MACE-MPA-0 (machine-learned potential) predicts that Sn7Se5Te2 (R-3m) (+2.25% shear strain between [0001] and [1-100]) has an energy difference ΔE with respect to the unstrained lattice of 1.526 meV/atom and a τ_shear of 0.746 GPa.

PET-MAD-S 1.6 (machine-learned potential) gives hexagonal nickel nitride (-1% uniaxial strain along [11-20]) an energy difference ΔE with respect to the unstrained lattice of 0.571 meV/atom and a uniaxial stress (+ tensile, − compressive) of -1.901 GPa.